Calculated properties

crystal, symmetry, theory, bulk modulus [GPa]
CaAsP2, "P-1, #2", PBEsol, 54
D019 WIr3, -, PET-OMat-S (machine-learned potential), 340
Sn3Sb2Se6, P-31m, PET-MAD-S 1.6 (machine-learned potential), 41
HfAgAu3, Amm2, PET-MAD-S 1.6 (machine-learned potential), 124